Calculated properties

According to r2SCAN, the strontium platinum arsenide Sr2Pt4As3 (I-4m2) has a mass density of 10.53 g/cm³, an E_compound − E_competing phases of 24 meV/atom, a cohesive energy (E_coh) of 4.79 eV atom⁻¹ and a Fermi-level density of states of 0.51 per eV per atom.